* vacancy-compensated Ca-doped ZrO2 (monoclinic, P21/c) with 3.12% Ca on cation sites and 1.56% vacancies on O sites, on a (001) polar-phase template at 0% epitaxial strain, in its own energetically favored orientation, one Zr31CaO63 quasirandom configuration: LDA (remark: not checked against measurements) energy relative to the polar Pca21 film -28.7 meV per formula unit
* vacancy-compensated Ca-doped Hf0.5Zr0.5O2 (monoclinic, P21/c) with 3.12% Ca on cation sites and 1.56% vacancies on O sites, on a (111) polar-phase template at +3% epitaxial strain, in its own energetically favored orientation, one Zr16Hf15CaO63 quasirandom configuration: HSE06 on r2SCAN+rVV10 geometries (remark: not checked against measurements) energy relative to the polar Pca21 film -42.3 meV per formula unit
* vacancy-compensated Sc-doped Hf0.5Zr0.5O2 (monoclinic, P21/c) with 6.25% Sc on cation sites and 1.56% vacancies on O sites, on a (111) polar-phase template at 0% epitaxial strain, in its own energetically favored orientation, one Hf15Zr15Sc2O63 quasirandom configuration: r²SCAN (remark: not checked against measurements; the monoclinic phase is strongly distorted) energy relative to the polar Pca21 film 25.0 meV per formula unit
* Ti-alloyed polar Pca2₁ HfO2 with Ti on 6.25% of cation sites, on a (111) polar-phase template at -1% epitaxial strain, in its own energetically favored orientation, one Hf30Ti2O64 quasirandom configuration: HSE06 on r2SCAN+rVV10 geometries (remark: not checked against measurements) energy relative to the polar Pca21 film 0.0 meV per formula unit
* antipolar o-phase of ZrO2 with space group P 2_1/b 2_1/c 2_1/a (Pbca), -2% biaxial strain relative to the polar phase's (111) plane, lowest-energy orientation for this phase: r2SCAN+rVV10 (remark: not checked against measurements) energy relative to the polar Pca21 film -20.6 meV per formula unit
* vacancy-compensated La-doped Pca2₁ Hf0.5Zr0.5O2, La on 6.25% of cation sites and vacancies on 1.56% of O sites, on a (111) polar-phase template at +3% epitaxial strain, in its own energetically favored orientation, one Hf15Zr15La2O63 quasirandom configuration: LDA (remark: not checked against measurements) energy relative to the polar Pca21 film 0.0 meV per formula unit
* calcium-doped HfO2, antipolar orthorhombic phase (Pbca), 3.12% of cation sites doped, 1.56% of oxygen sites vacant as compensation, on a (001) polar-phase template at 0% epitaxial strain, in its own energetically favored orientation, one Hf31CaO63 quasirandom configuration: PBEsol (remark: not checked against measurements) energy relative to the polar Pca21 film -13.6 meV per formula unit
* charge-compensated Mg-doped tetragonal HfO2 (P42/nmc) with Mg on 3.12% of cation sites and vacancies on 1.56% of O sites, on a (111) polar-phase template at -2% epitaxial strain, in its own energetically favored orientation, one Hf31MgO63 quasirandom configuration: r2SCAN+rVV10 (remark: this method missed its lab check; the tetragonal cell is distorted, and is tetragonal only on average) energy relative to the polar Pca21 film 38.4 meV per formula unit